Calculated properties

compound & space group & case & functional & remark & result & expt. \\
\hline
MoCo2B4 & - & (001) film, about 12 Å thick, with Ni for the outermost Co & DFT-LDA & - & theoretical energy band gap 0.00 eV & - \\
ordered Hf0.25Zr0.75 & P-6m2 & V_Zr⁰ (next to 12 Zr), periodic cell with 36 atoms & LAK & - & average DOS within approximately ±0.4 eV of the Fermi level 0.799 states/eV per atom & - \\
ordered Cd0.4Hg0.2Zn0.4Se0.6S0.4 & Cm & - & GGA-PBE & - & direction-averaged hole mass m_h (harmonic mean) 0.152 m0; enthalpy of mixing ΔH_mix from the Cm end members Cd2HgZn2S5 and Cd2HgZn2Se5 -0.439 meV/atom & - \\
V4GaS8 & F-43m & (001) surface, 14.6 Å film & r²SCAN & doubtful & work function 5.11 eV & - \\
ordered AlP0.5As0.5 & R3m & - & r²SCAN & - & lattice parameter along the a axis 3.940 Å; c-axis length 19.31 Å & - \\
In8CoLa2 & P4/mmm & Pb_In (site 3 of 3), x_Pb = 12.5% & r²SCAN & - & average DOS within approximately ±0.4 eV of the Fermi level 0.500 states/eV per atom & - \\
GaCd3Pt2 & Pn-3m & - & PET-OMAD-S (machine-learned potential) & doubtful: the cell and its end members may not have kept one structure & enthalpy of mixing ΔH_mix from the Fm-3m end members PtCd2 and PtGa2 44.84 meV/atom & - \\
ordered Si0.5Ge0.25Sn0.25 & P3m1 & (11-20) face, slab thickness 6.1 Å, H-passivated & GGA-PBEsol & - & theoretical energy band gap 1.81 eV & - \\
TiSi & - & (100) film, about 11 Å thick, with Zr for the outermost Ti & revPBE & doubtful & average DOS within approximately ±0.2 eV of the Fermi level 0.566 states/eV per atom & - \\
CuPt-ordered InGaSb2 & R3m & (11-20) surface, 4.5 Å film & PBE+D3(BJ) & - & ionization energy 4.88 eV & - \\
K2ClI & R-3m & (11-20) surface, 6.8 Å film & DFT-LDA & - & theoretical energy band gap 3.50 eV & - \\
AlInO3 & R3c & Sn_Al, site fraction 1/8 & PBE+D3(BJ) & doubtful: it includes the strain energy of another functional's geometry & substitution energy E_sub 4.93 eV & - \\
Zr3SnGeC3 & R3m & - & GGA-PBE & - & ρ_calc 5.802 g/cc; mean nearest-neighbour distance 2.223 Å; lattice parameter along the a axis 8.030 Å; c-axis length 7.704 Å; average bond length from Sn to its 4 closest atoms 2.397 Å; average bond length from Zr to its 4 closest atoms 2.339 Å & - \\
MgInAlO4 & R3m & neutral In-on-Al antisite, 28-atom cell, from the pure elements & revPBE & doubtful: it includes the strain energy of another functional's geometry & formation enthalpy 4.46 eV & - \\
CaCdF4 & R-3m & neutral Cd interstitial, 24-atom cell & HSE06@PBE & - & theoretical widest gap in the density of states around E_F 3.956 eV; theoretical HOMO-LUMO gap 3.956 eV & - \\
BaHCl & - & (100) thin film, ~9 Å thick, outermost Ba replaced by Sr & PBE+D3 & - & electron affinity χ 1.65 eV & - \\
Sn2SiGe3 & Cm & (010) face, slab thickness 4.2 Å, H-passivated & PBEsol+D3(BJ) & doubtful: it includes the strain energy of another functional's geometry & surface energy referenced to the bulk and molecular H2 0.519 J/m^2 & - \\
Sc2O3 & R-3c & - & GGA-PBE & - & theoretical widest gap in the density of states around E_F 4.234 eV; theoretical HOMO-LUMO gap 4.234 eV & Sc2O3 (cubic, Ia-3): band gap 6.0 eV \\
MnFe2Co & P4mm & (110) surface, 5.9 Å film & MACE-MPA-0 (machine-learned potential) & - & specific surface energy 2.30 J/m^2 & - \\
NiSi & Pmmn & (010) surface, 9.8 Å film & r²SCAN & - & average DOS within approximately ±0.2 eV of the Fermi level 0.345 states/eV per atom & - \\
CuMnAl2 & P4/mmm & (110) face, slab thickness = 4.0 Å & r²SCAN & - & work function 4.42 eV & - \\
InP & P4/nmm & - & PBE+D3(BJ) & - & average Fermi velocity 3.803 10⁵ m/s & - \\
SnTi3 & Pm-3m & (111) face, slab thickness = 7.2 Å & GGA-PBE & - & specific surface energy 1.45 J/m^2 & - \\
ZrCdY2O6 & P2_1/c & (001) face, slab thickness = 11.5 Å & MACE-MPA-0 (machine-learned potential) & - & specific surface energy 1.12 J/m^2 & - \\